| compound | symmetry | method | spectral width of the indefinite-permittivity range [eV] | mean interband ε″ (800–2500 nm) |
|---|---|---|---|---|
| CaNi2Sn2 | C2/m | r²SCAN | 0.00 | 32 |
| AlTa4S8 | P63/mmc | r²SCAN | 0.06 | 1.2 |
| Sc4RuPt2 | R-3m | r²SCAN | 0.00 | 23 |
| Hf5Co4 | C2/m | r²SCAN | 0.00 | 45 |
| Y2RhIn8 | P4/mmm | r²SCAN | 0.00 | 40 |
| La2Cu4AgAl3 | P-4m2 | r²SCAN | 0.00 | 39 |
| Ca4IrAg | C2/c | r²SCAN | 0.00 | 33 |
| Ni2Al | Pnma | r²SCAN | 0.00 | 28 |
| NbPd5As | P4/mmm | r²SCAN | 0.00 | 36 |
| Ca3Zn4Ga2 | C2/m | r²SCAN | 0.00 | 40 |
| ZrFe5B2 | Immm | r²SCAN | 0.00 | 45 |
| Mg2Zn3Ga8 | C2/m | r²SCAN | 0.00 | 71 |
| Nb3GaCN | P-3m1 | r²SCAN | 0.00 | 42 |
| LaCu4P2 | R-3m | r²SCAN | 0.00 | 10 |
| PrRh3B2 | P6/mmm | r²SCAN | 0.00 | 30 |
| Mg9InAl2 | P4/mmm | r²SCAN | 0.00 | 50 |
| ScZr2 | C2/m | r²SCAN | 0.00 | 42 |
| Mg2Pt9Cu | P4/mmm | r²SCAN | 0.00 | 48 |
| Sc4Ir2In5 | P2/m | r²SCAN | 0.00 | 42 |
| Hf3RhCu2 | Cmmm | r²SCAN | 0.00 | 45 |
| La8As3PS4 | R-3m | r2SCAN+rVV10 | 0.00 | 0.90 |
| Ca2TaIr4Ge3 | P-4m2 | r²SCAN | 0.00 | 23 |
| K3AuI | P21/m | r2SCAN+rVV10 | 0.27 | 6.5 |
| Ta5Mo4Co | P4/mmm | r²SCAN | 0.00 | 48 |